WSnS2Se2 [R3m, #160]; SCAN+rVV10; DOS near EF (about ±0.2 eV) 0.171 states/eV per atom
NbAlCo4 [F-43m, #216]; r2SCAN+rVV10; DOS near EF (about ±0.2 eV) 1.164 states/eV per atom
BeCu2PbSe4 [I-42m, #121]; DFT (r2SCAN); DOS near EF (about ±0.2 eV) 0.361 states/eV per atom
YScPdCu [Amm2, #38]; r2SCAN+SOC; DOS near EF (about ±0.2 eV) 0.673 states/eV per atom; Fermi velocity averaged over the Fermi surface 3.813 10⁵ m/s
Pd2AuAgSn [P3m1]; hybrid DFT (HSE06); DOS near EF (about ±0.2 eV) 0.351 states/eV per atom
CaZn3In [I4mm, #107], on the lattice of BaZn3In; PBEsol+SOC; DOS near EF (about ±0.2 eV) 0.462 states/eV per atom
SrCaNi2Zn [Imm2, #44]; hybrid DFT (HSE06); DOS near EF (about ±0.2 eV) 0.406 states/eV per atom
Hf3C2N [P-3m1, #164]; OFR2; DOS near EF (about ±0.2 eV) 0.157 states/eV per atom
AuCd [R-3m, #166], on the lattice of AuAg; DFT (LDA); DOS near EF (about ±0.2 eV) 0.271 states/eV per atom; Fermi velocity averaged over the Fermi surface 12.40 10⁵ m/s
Ti2TaCu3 [P2/m, #10], on the lattice of Ti2TaAl3; HSE12+SOC; DOS near EF (about ±0.2 eV) 0.753 states/eV per atom
Ca2CuO2F2 [I4/mmm, #139]; r2SCAN+rVV10; DOS near EF (about ±0.2 eV) 0.104 states/eV per atom
Hf4PdAg [Cmmm, #65]; hybrid DFT (HSE06); DOS near EF (about ±0.2 eV) 0.417 states/eV per atom
La4AsTe3 [Cmmm, #65]; hybrid DFT (HSE06); DOS near EF (about ±0.2 eV) 0.391 states/eV per atom
Ru2Cu [R32, #155]; DFT (r2SCAN); DOS near EF (about ±0.2 eV) 1.248 states/eV per atom; isotropically averaged Drude plasma energy 3.080 eV; in-plane Drude plasma frequency 3.159 eV; Drude ħω_p (c-axis component) 2.914 eV; (ρλ)_avg over directions 10.33 10⁻¹⁶ Ω m²; bulk resistivity × MFP, basal plane 10.81 10⁻¹⁶ Ω m²
NiSe2 [P-3m1], +2.4% biaxial strain in the (0001) plane; r2SCAN+rVV10; DOS near EF (about ±0.2 eV) 0.455 states/eV per atom; Fermi velocity averaged over the Fermi surface 4.881 10⁵ m/s; total energy per atom referenced to zero strain 12.20 meV/atom; average in-plane normal stress (+ tensile, − compressive) 4.351 GPa
MoAu2 [C2/c, #15]; r2SCAN+rVV10; DOS near EF (about ±0.2 eV) 0.783 states/eV per atom